Formula	Space group	Case	Functional	Remark	Result
B8 barium oxide	-	F substitutional on O (FO)	r2SCAN with HSE06 band edges	further charges may be stable	transition level above valence band (+1/0) 3.79 eV; transition level below conduction band (+1/0) 0.02 eV
Tm3B5O12	Pmna	Be on B's site, site 8i at 0.2 0.47 0.15	DFT-HSE06	further charges may be stable; 4f levels left out	transition level above valence band (0/-1) 0.85 eV; transition level below conduction band (0/-1) 6.32 eV
ZnTa2O6 (zinc tantalate)	P42/mnm, no. 136	(001) face, terminated by half a layer of ZnO2, with Ta beneath	DFT-r2SCAN	-	tensile surface stress averaged over directions -2.3 N/m
ZnFeF4(110)	Cmmm, no. 65	F-terminated, with Fe beneath, from the bulk band edges	DFT-HSE06	-	ionization potential 6.24 eV